Computed values

PBEsol predicts that the (100) orthorhombic Co<sub>2</sub>Pd surface in Immm (3.9 Å film) has a mean distance to the nearest neighbour of 2.377 Å, a distance between the film's outermost nuclei of 2.655 Å and a shortest distance between two atoms of 2.259 Å.

PBEsol predicts that the (010) orthorhombic TiNbO<sub>4</sub> surface in Cmmm (13.5 Å film) has a mean distance to the nearest neighbour of 1.943 Å, a distance between the film's outermost nuclei of 12.83 Å and a shortest distance between two atoms of 1.816 Å.

PBEsol predicts that the (110) cubic gold surface in Im-3m (4.6 Å film) has a mean distance to the nearest neighbour of 2.804 Å, a distance between the film's outermost nuclei of 2.287 Å and a shortest distance between two atoms of 2.804 Å.

PBEsol predicts that the (100) surface of NiAl2 in C2/m (6.3 Å film) has a mean distance to the nearest neighbour of 2.492 Å, a distance between the film's outermost nuclei of 4.674 Å and a shortest distance between two atoms of 2.451 Å.

PBEsol gives the (10-10) trigonal CV<sub>2</sub> surface in P-3m1 (12.4 Å film) a mean distance to the nearest neighbour of 1.992 Å, a distance between the film's outermost nuclei of 11.04 Å and a shortest distance between two atoms of 1.945 Å.

PBEsol predicts that the (010) surface of PdNiSi2 in Pmc21 (11.7 Å film) has a mean distance to the nearest neighbour of 2.325 Å, a distance between the film's outermost nuclei of 10.51 Å and a shortest distance between two atoms of 2.282 Å.

r2SCAN predicts that a sheet of Mo2Se2STe has a mean distance to the nearest neighbour of 2.505 Å, a height between the outermost atoms of 3.880 Å, a lattice constant a of 3.344 Å, a lattice constant b of 11.52 Å, a mean distance from S to its 3 nearest neighbours of 2.410 Å and a mean distance from Se to its 3 nearest neighbours of 2.537 Å.

PBE predicts that the (110) tetragonal Sc<sub>3</sub>In<sub>2</sub>N<sub>5</sub> surface in I4/mmm (9.2 Å film) has a mean distance to the nearest neighbour of 2.224 Å, a distance between the film's outermost nuclei of 7.014 Å and a shortest distance between two atoms of 2.159 Å.